Calculated properties

When interstitial H near the interface of amorphous Al2O3 on amorphous SiO2 (0.7 Å into the amorphous SiO2 from interface 1, bonded to 1 O at charge +1, bonded to 2 Al at charge -1) is calculated with HISS (remark: one site in one model; a metastable level in HSE06; its depth differs with its charge; the same calculation in HSE06 missed its lab check), the (0/-1) charge transition level above the VBM of amorphous Al$_{2}$O$_{3}$ is 2.78 eV.